Computed values

Crystal  System  Functional  Interatomic distance between bonded Cl and Al atoms [Å]  Closest H···acceptor contact distance in hydrogen bonds received from N–H groups [Å]  Vertical distance above the highest heavy atom of the adsorbate-free surface [Å]
AlN(10-10) fully covered with Al-NH2 and N-H groups (one NH2 per top Al, one H per top N)  Cl atom (bonded to Al; accepting 3 H bonds from N; one of 2 alike) of intact adsorbed AlCl3, coverage 1.08 per nm²  r2SCAN+rVV10  2.32  2.36  1.2